According to HSE06, Rb2BiPuS4 [P2/m] has a calculated band gap of 2.34 eV. At the r2SCAN+rVV10 level, Na3LiU2Te6 [C2/m] shows a net moment of 0.00 μB per atom. At the r2SCAN level, SrIrPdGe2 [P4/nmm] shows a mean Bader charge (Sr) of 1.41 e, a mean Bader charge (Ir) of -1.19 e, a mean Bader charge (Pd) of -0.57 e and a mean Bader charge (Ge) of 0.17 e. At the r2SCAN+U level, Ra3Ti3O8 [P-1] shows a distance to the next valence band of its spin of 0.74 eV.